DFT results

LiZr2N3 (space group #164); PBEsol (remark: doubtful: it relaxed to a cell whose proportions differ from the given one's by over 8%); volume: 11.6 A^3/atom
Zr2AuGe2 (space group #127); PET-OMat-S (machine-learned potential); volume: 18.7 A^3/atom
BaNiGe2 (space group P21/m); PBEsol; volume: 21.0 A^3/atom
U2Pd2In (space group #127); PBEsol; volume: 21.0 A^3/atom
HfZr3N4O2 (space group #38); r2SCAN; volume: 17.7 A^3/atom
Y5RuIr4 (space group #123); PBEsol; volume: 19.3 A^3/atom
TaFeSi (space group #62); r2SCAN; volume: 13.2 A^3/atom
Ba2Pb2Hf3ZrO12 (space group P-4m2); PBEsol; volume: 14.2 A^3/atom
Sc2BiSe (space group #12); PBEsol; volume: 22.7 A^3/atom
Au2Cu3 (space group #166); PBEsol; volume: 14.6 A^3/atom
Sc2HfZr5N8 (space group #139); N12; volume: 11.4 A^3/atom
W2SnS4Se2 (space group #1); rev-vdW-DF2; volume: 20.6 A^3/atom